First-principles data

gaseous AsH(OH), name: hydrido(hydroxo)arsenic
functional: binary-encounter-Bethe (BEB) theory on G0W0 levels//ωB97X-D3(BJ)
remark: not checked against measurements
electron energy at the peak of the ionization cross section: 70 eV

intermediate of the gas-phase ligand exchange Ta(N(CH3)2)5 + SiH2Cl2 → TaH(N(CH3)2)4 + SiHCl2N(CH3)2, spin singlet, original and newly formed bonds coexisting
functional: r2SCAN-D4//ωB97X-D3(BJ)
remark: not checked against measurements
enthalpy at 298 K relative to the separated reactants: -18.3 kJ/mol

product complex of the vapor-phase ligand exchange Cu(C5H7O2)2 + SiH₂I₂ → Cu(C5H7O2)I + SiH₂IOC(CH₃)(CHC(CH₃)(O)), doublet; acac: acetylacetonate
functional: ωB97X-D3(BJ)
entropy at 298 K and 1 bar relative to the separated reactants: -176.2 J/(mol K)
Cu-I distance (additional bond between the two reactants): 2.60 Å
Cu-I Mayer bond order (additional bond between the two reactants): 0.63
total Hirshfeld charge on the first reactant's atoms: 0.32 e
net spin population on the first reactant's atoms: 0.77

reaction Rh(MeCp)* + O* → Rh(cyclo[C(CH2)CHCHCHCH])* + OH* on Rh(100)
functional: harmonic transition-state theory on r2SCAN+rVV10//rev-vdW-DF2
remark: the same calculation in rev-vdW-DF2 missed its lab check on barriers; a ligand is bound by another atom than usual; an adsorbate's ring lies on the surface, and has nearly left its metal; the barrier may be far too high, as the path may not begin at the reactant's lowest pose
log10 of the forward rate constant in s⁻¹ (200 °C, per site at unit coverages): 0.0
log10 of the forward rate constant in s⁻¹ (300 °C, per site at unit coverages): 2.1
log10 of the forward rate constant in s⁻¹ (400 °C, per site at unit coverages): 3.6

a-In–Ga–Zn–O with cation ratio In:Ga:Zn = 3:1:2, O atom (bonded to 3 In and 1 Ga; 3.10 Å from the defect) at an O vacancy with one H 2.8 Å away (charge -1; as H on metal; the missing O was bonded to 1 In, 1 Ga and 2 Zn; the metals nearest to the vacant site are Ga at 1.5 Å, In at 1.8 Å, Zn at 2.7 Å, Zn at 2.9 Å and Zn at 3.0 Å)
functional: HSE06 on r2SCAN geometries
remark: such values missed their lab check; a learned potential made the glass; it may ionize in a larger cell; metals trap two of the electrons, and in HSE06 such forms are almost never as stable as charge +1
quadrupole coupling C_Q of ¹⁷O: -3.21 MHz

α-cristobalite SiO₂(101) slab bearing 4.9 single silanols (≡Si-OH) per square nanometer of surface, band of the bend of NH bonded to C and Hf (the lower in wavenumber of 2 such; one mode per cell) at the reacting site after the step O-HfCl3* + MeNH2 → O-HfCl2(NHMe)* + HCl (earlier: HfCl4 binds at O-H and loses Cl as HCl), supercell cross-section 1.6 nm²
functional: rev-vdW-DF2
remark: not checked against measurements; the product may have lower forms; less sure, as it couples to atoms that were held
infrared intensity (per cell, field normal to the surface): 23 km/mol

one adsorbed In atom on an Hf(0001) substrate
functional: transition-state theory on RPBE with PBEsol's prefactor
remark: the same calculation in r2SCAN+rVV10 missed its lab check on barriers; the slab's magnetism may be an artefact
rate per path of hopping in the easiest direction (25 °C): 2.8e+10 s⁻¹
rate per path of hopping in the easiest direction (100 °C): 6.6e+10 s⁻¹

reaction MoHCp(CO)3* → MoH(cyclo[CCHCHCHCH])(CO)3* + H* on Mo(110) precovered with 9.1 CO per nm², cell cross-section 1.75 nm^2
functional: harmonic transition-state theory on optB88-vdW//rev-vdW-DF2
remark: the same calculation in rev-vdW-DF2 missed its lab check on clean surfaces' barriers; the barrier may be too high, as the path starts above the reactants' lowest state; a lower path, on which other bonds change too, may exist; any barrier to entering the layer is left out; may be too fast, as any rise to the separated fragments isn't counted
log10 of the reaction probability per collision from the gas (300 °C, if the layer doesn't block it): 0.0

hydroxyl-covered monoclinic HfO₂(-111) with OH densities of 2.3 nm⁻² (terminal) and 2.3 nm⁻² (bridging), surface O atom (bonded to 2 Hf, and to W of the adsorbate; 0.6 Å below the adsorbate-free surface's top heavy atom) beside intact adsorbed WCl6, 0.76 nm⁻² coverage
functional: HSE06 ΔSCF on r2SCAN+rVV10 geometries
remark: its lab check passed, but had no case like this; at best metastable, as a reacted form is lower; a bond of the surface opens
core-level O 1s binding energy (from the vacuum level of the adsorbate-free surface, calibrated to one measured line): 536.56 eV
core-level O 1s binding-energy shift (relative to the substrate's own line): 1.37 eV

layered hexagonal (held flat) AlN with Mg on 25% of the cation sites and Zr on 25% of the cation sites, with the dopants confined to every second basal plane, no external stress, supercell composition Al₂₄Mg₁₂Zr₁₂N₄₈
functional: DFT (PBEsol)
remark: the same calculation in HSE06 missed its lab check
calculated band gap (counting any defect levels): 1.54 eV

amorphous In-Ga-Zn oxide (In:Ga:Zn = 1:1:2), Zn atom (bonded to 4 O; 3.76 Å from the defect) at an O vacancy (charge +2; the missing O was bonded to 1 Ga and 3 Zn; nearest metals Zn at 2.1 Å, Zn at 2.3 Å, Ga at 2.9 Å, Zn at 2.9 Å and Zn at 3.4 Å)
functional: r2SCAN meta-GGA
remark: such values missed their lab check; a learned potential made the glass
quadrupole coupling C_Q of ⁶⁷Zn: -18.8 MHz
field-gradient asymmetry η: 0.64

reaction Ir(C2H4)2(Cp)* → Ir(C2H4)(Cp)* + C2H4* on Ir(111) precovered with 7.4 O per nm², cell cross-section 1.61 nm^2
functional: harmonic transition-state theory on RPBE//rev-vdW-DF2
remark: the barrier may be far too high, as the path may not begin at the reactant's lowest pose; any barrier to entering the layer is left out; DFT didn't follow the whole path; may be too fast, as any rise to the separated fragments isn't counted
log10 of the reaction probability per collision from the gas (300 °C, if the layer doesn't block it): -21.1

ZrCp(NMe2)3 adsorbed on hydroxylated wurtzite ZnO(0001), with 5.6 bridging OH per nm², coverage 0.92 × 10¹⁴ cm⁻², molecular state
functional: r2SCAN+rVV10
remark: partly dissociated, with a bond stretched by over 18%; the slab has an unscreened polarization field; a bond of the surface opens
deformation energy of the surface: 2.10 eV
deformation energy of the adsorbate: 2.78 eV
interaction energy of the deformed adsorbate and surface: -7.22 eV
nonlocal dispersion term of the adsorption energy: -0.92 eV

CuCl₂ bulk phase (C2/m), etch reaction CuCl2(s) + 2 H2O(g) → Cu(OH)2(g) + 2 HCl(g)
functional: HSE06-D3(BJ)//r2SCAN+rVV10
remark: only r2SCAN+rVV10 has a lab check's verdict; a structure isn't fully relaxed
overall reaction energy per atom removed: 3.81 eV

cleavage of adsorbed AlI₃ to adsorbed AlI₂ plus adsorbed I on Al/Ni-terminated NiAl(110) precovered to 2.4 dmap per nm², 1.64 nm² cell, dmap: 1-dimethylamino-2-propoxide
functional: RPBE//rev-vdW-DF2
remark: it may split as it lands; the layer has a lower arrangement that the search missed; the saddle has no imaginary mode on a rigid slab; the reactant is unbound in this method, so this means little
activation barrier from the adsorbed reactant: 0.34 eV

TiCpCl adsorbed on Si/Ti-terminated Ti5Si3(0001)
functional: rev-vdW-DF2
remark: the program warned about an electronic state
net Bader charge on the adsorbate: -0.65 e
work function change on adsorption (one adsorbate per 1.44 nm²): -0.34 eV
highest harmonic wavenumber of the adsorbate: 3111 cm-1

tetragonal Ta₂Si (I4/mcm), freestanding 0.85-nm-diameter nanowire oriented along the [001] direction, 18 atoms per unit cell, composition Ta₁₂Si₆
functional: r2SCAN meta-GGA
share of the bulk's bonds lost in the ideal cut (bonds of up to 3.16 Å): 29 %
share of undercoordinated atoms in the ideal cut: 78 %

diamond-cubic Ge, Ga at a substitutional site neighboring an O interstitial, at the measured lattice, charge -1, atom: Ga with 4 Ge at 2.41 to 2.43 Å, part of the defect
functional: r2SCAN meta-GGA
Bader charge of Ga (ground state): 0.31 e

the reaction SiF2CH3* → CH3* + SiF2* on Co/Si-terminated CoSi2(110)
functional: rev-vdW-DF2
remark: this method missed its lab check
activation barrier from the adsorbed reactant: 0.80 eV

single Si adatom on clean InAs(110)
functional: rev-vdW-DF2
remark: the same calculation in r2SCAN+rVV10 missed its lab check on barriers; the adatom is metastable, as it's lower once it enters or rearranges the surface
hopping diffusion barrier in the easiest direction: 0.559 eV
hopping diffusion barrier in the second easiest direction: 0.858 eV

bare Al(111), ordered monolayer of the phosphonic acid C12H27O3P (R-PO(OH)2 → RPO3H* + ½ H2, R = dodecyl), 4.84 molecules per nm², 1 per cell
functional: rev-vdW-DF2
remark: not checked against measurements
work function of the uncoated surface: 4.32 eV

a-In-Ga-O (cation ratio In:Ga = 1:1), Ga atom (bonded to 4 O; to 5 O without the defect; 2.27 Å from the defect) at an O vacancy holding one H (charge -1; as H on metal; the missing O was bonded to 2 In and 2 Ga; nearest metals Ga at 1.9 Å, In at 2.1 Å, In at 2.2 Å, Ga at 2.3 Å and Ga at 3.6 Å)
functional: r2SCAN meta-GGA
remark: such values missed their lab check; a learned potential made the glass; metals trap two of the electrons, and in HSE06 such forms are almost never as stable as charge +1
quadrupole coupling C_Q of ⁷¹Ga: 31.6 MHz
field-gradient asymmetry η: 0.33

rutile SnO₂ (P4₂/mnm), Nb incorporated on the Sn sublattice neighboring Zn incorporated on the Sn sublattice, charge 0, spin 1/2, about Cs symmetry, nucleus: O with 2 Sn at 2.14 to 2.17 Å and 1 Zn at 2.27 Å, with the most spin
functional: r2SCAN on HSE06 geometries
quadrupole coupling eQVzz/h of ¹⁷O: -11.4 MHz
net spin on the atom (in its Voronoi cell): 0.798 electrons

CHOH adsorbed on Ru(0001) precovered with 0.6 cymene per nm², 1.59 nm² cell, cymene: p-cymene
functional: r2SCAN+rVV10//rev-vdW-DF2
remark: the same calculation in rev-vdW-DF2 missed its lab check on clean surfaces; an adsorbed state may be short-lived
formation energy (against CH4(g), H2O(g) and H2(g)): 1.35 eV

reactant complex of the gas-phase oxidative addition Rh(Me-amd)(CO)2 + SiH2Cl2 → Rh(Me-amd)(SiH2Cl)Cl(CO)2, singlet; Me-amd: N,N'-dimethylacetamidinate
functional: ωB97X-D3(BJ)
entropy at 298 K and 1 bar relative to the separated reactants: -167.6 J/(mol K)
total Hirshfeld charge on the first reactant's atoms: 0.12 e

bare Co(0001), surface Co atom (bonded to H and 9 Co, and to Si of the adsorbate; 0.1 Å above the adsorbate-free surface's top heavy atom; one of 3 alike) beside the adsorbed product of the step SiH3* → SiH2* + H* (earlier: SiH4 dissociates at its bond to H), coverage 1.19 per nm²
functional: r2SCAN ΔSCF on r2SCAN+rVV10 geometries
remark: its lab check passed, but had no case like this; its calibration, in a metal, may not carry over; the product may have lower forms; about the mean of a spin-split line
core-level Co 2p3/2 binding energy (from the Fermi level, calibrated to one measured line): 778.43 eV

orthorhombic Mo₂C (Pbcn), interstitial Zn diffusion, a < c < b
functional: PBEsol on r2SCAN geometries
remark: not checked against measurements
migration barrier (along [001]): 1.54 eV
migration barrier (in all three dimensions): 2.56 eV
solution energy at the highest saddle (against bulk Zn): 5.91 eV

InAlP₂:Sn (P-4m2, 12.5% of Al sites, [Sn] = 1.4×10²¹ cm⁻³), chemically ordered alloy, periodic neutral impurities, r2SCAN lattice of the undoped host, spin-orbit coupling neglected
functional: LAK on r2SCAN geometries
remark: not checked against measurements
calculated mean energy of the majority-spin Sn s level in the gap (above the valence band edge): 2.05 eV
calculated bottom of the majority-spin Sn s level in the gap (above the valence band edge): 1.84 eV
calculated top of the majority-spin Sn s level in the gap (above the valence band edge): 2.16 eV
filling of the majority-spin Sn s level in the gap: 99 %
share on Sn of the majority-spin Sn s level in the gap: 30 %

β-phase Si₃N₄(10-10) with 4.5 NH₂ and 4.5 NH per nm² and 1.5 HCl per nm² adsorbed on it, 1.32 nm^2 surface supercell
functional: RPBE//r2SCAN+rVV10
shift of the vacuum level from the unmodified surface (against the potential deep in the slab): 0.90 eV

monoclinic ZrO2 (P21/c), Cl on O's site next to La on Zr's site, charge +1, spin 1/2, on the O site with 3 Zr at a mean 2.09 Å, about C1 symmetry, nucleus: Zr with 6 O at 2.04 to 2.23 Å and 1 Cl at 2.60 Å, 4.94 Å from the atom with the most spin
functional: HSE06 hybrid DFT
remark: this charge is never the stable one; the isotropic part is numerically unsure by about 3 MHz; the isotropic part lacks core polarization
isotropic ⁹¹Zr hyperfine coupling a: -9.58 MHz

slab model of the monoclinic Hf₀.₅Zr₀.₅O₂ (111) surface (P21/c, free-standing, 5 cation layers), Hf and Zr on alternating planes, each surface covered with 3 NH₃ per 49 Å² cell
functional: r2SCAN+rVV10
remark: not checked against measurements; sensitive to the arrangement of H; the k-mesh can miss a band edge
ionisation energy (mean of both faces): 4.50 eV
electron affinity (mean of both faces): 0.65 eV
calculated band gap (counting any surface states): 3.85 eV

amorphous-phase InGaZnO₄, Zn atom (bonded to 5 O; 3.64 Å from the defect) at interstitial H (charge +1; as a hydroxyl; nearest metals Zn at 2.6 Å, In at 2.6 Å, Ga at 2.6 Å, In at 2.7 Å and Zn at 2.8 Å)
functional: r2SCAN meta-GGA
remark: such values missed their lab check; a learned potential made the glass; includes a lasting rearrangement of the glass
quadrupole coupling C_Q of ⁶⁷Zn: -23.2 MHz
field-gradient asymmetry η: 0.47